{"formula": "amorphous In-Zn mixed oxide with a molar In-to-Zn ratio of 1:5", "case": "Zn atom (bonded to 4 O at 1.92 to 2.02 Å) (the lower in coupling of 2 such), defect-free, quenched sample 5", "xc": "r²SCAN with semicore states", "remark": "such values missed their lab check; a learned potential made the glass", "⁶⁷Zn C_Q [MHz]": -18.9}
{"formula": "amorphous Ga-Zn mixed oxide with a molar Ga-to-Zn ratio of 1:2", "case": "Zn atom (bonded to 4 O; 3.97 Å from the defect) at interstitial H (charge -1; as H on metal; nearest metals Ga at 1.5 Å, Ga at 2.6 Å, Zn at 2.9 Å, Zn at 3.0 Å and Ga at 3.1 Å)", "xc": "DFT-r2SCAN", "remark": "such values missed their lab check; a learned potential made the glass; usually not the lowest form at this charge; includes a lasting rearrangement of the glass", "⁶⁷Zn C_Q [MHz]": 35.2, "electric-field-gradient (EFG) asymmetry η": 0.49}
{"formula": "amorphous In-Zn mixed oxide with a molar In-to-Zn ratio of 1:3", "case": "Zn atom (bonded to 4 O; 3.17 Å from the defect) at interstitial H (charge -1; as a hydroxyl; nearest metals Zn at 2.5 Å, Zn at 2.6 Å, Zn at 2.7 Å, Zn at 2.7 Å and In at 2.9 Å)", "xc": "HSE06 on r²SCAN geometries", "remark": "such values missed their lab check; a learned potential made the glass; it may ionize in a larger cell; metals trap two of the electrons, and in HSE06 such forms are almost never as stable as charge +1; includes a lasting rearrangement of the glass", "⁶⁷Zn C_Q [MHz]": 14.9}
{"formula": "In-Ga-Zn oxide (amorphous, 1:3:6 metal atomic ratio)", "case": "Zn atom (bonded to 4 O; 3.51 Å from the defect) at interstitial H (charge +1; as a hydroxyl; nearest metals Ga at 2.4 Å, Ga at 2.5 Å, Zn at 2.8 Å, In at 3.4 Å and Zn at 3.5 Å)", "xc": "DFT-r2SCAN", "remark": "such values missed their lab check; a learned potential made the glass", "⁶⁷Zn C_Q [MHz]": 12.8, "electric-field-gradient (EFG) asymmetry η": 0.88}